With G₀W₀@HSE06 with spin-orbit coupling, we obtain for Au1 Sb1 Sr1 (P6̄m2, no. 187) an E_inv (G0W0, negative for inverted bands) of 0.08 eV and a persistent inversion energy in the single-shot GW approximation of 0.08 eV.
Calculations on Fe8 Ge1 (I4/mmm, no. 139) with DFT-r2SCAN yield a cell volume per atom of 12.1 A^3/atom.
Calculations on N5 Pr1 W1 Zn3 (P2₁3, no. 198) with DFT-r2SCAN yield a mass density of 5.95 g cm⁻³.
Calculations on F6 Ga1 Rh1 (P2₁/c, no. 14) with DFT-r2SCAN yield a cell volume per atom of 12.0 A^3/atom.
Calculations on Ge5 Te3 (P2₁/m, no. 11) with r2SCAN+rVV10 yield a cell volume per atom of 28.9 A^3/atom.
Calculations on Au6 Fe1 Nb1 (P4/mmm, no. 123) with the learned potential PET-OMATPES, at its own relaxed structure and not DFT's yield an equilibrium volume predicted by a machine-learned interatomic potential of 17.19 A^3/atom, an E_f (MLIP energies, MLIP-relaxed geometries) of 0.000 eV/atom and an energy relative to competing phases from a machine-learning potential at its own optimized geometries of 63 meV per atom.
With r2SCAN+rVV10, we obtain for Ag2 Ge1 Hg1 Te4 (I4̄2m, no. 121) a mass density of 6.56 g cm⁻³, a signed distance to the hull of all other phases (positive above) of 12 meV per atom, a cohesive energy Ec of 2.73 eV/atom and a total DOS at the Fermi energy of 0.02 per eV per atom.
With r2SCAN+U, we obtain for Cu2 O3 Ra1 (I4₁/amd, no. 141) a mass density of 7.42 g cm⁻³ and a signed distance to the hull of all other phases (positive above) of 23 meV per atom.
Calculations on Ga2 Ir1 O6 (P321, no. 150) with DFT-r2SCAN yield a shear modulus of elasticity of 93 GPa and a Young's modulus (Y) of 242 GPa.
Calculations on Cu1 O5 Zr2 (C2, no. 5) with DFT-r2SCAN yield a magnetic moment of 0.00 μB/atom.
With r2SCAN+rVV10, we obtain for As1 Ba2 (I4/mmm, no. 139) a mass density of 5.23 g cm⁻³, a signed distance to the hull of all other phases (positive above) of 65 meV per atom and a total DOS at the Fermi energy of 0.49 per eV per atom.
With DFT-HSE06, we obtain for Mn3O2Se (C2/c) a theoretical direct band gap of 2.09 eV.
With r2SCAN+rVV10, we obtain for As5 Rh3 W1 (P2₁, no. 4) an E_f of -0.40 eV/atom.
With HSEsol, we obtain for Ag₃VO₄ (silver orthovanadate) (Pna2₁, no. 33) a theoretical bandgap of 1.90 eV.
Calculations on Co2 Ga1 S6 Ta1 (R3m, no. 160) with r2SCAN+rVV10 yield an E_f of -0.78 eV/atom.
Calculations on ordered Sn₀.₈Si₀.₂ (P4₁, no. 76) with DFT-r2SCAN yield a theoretical bandgap of 0.00 eV.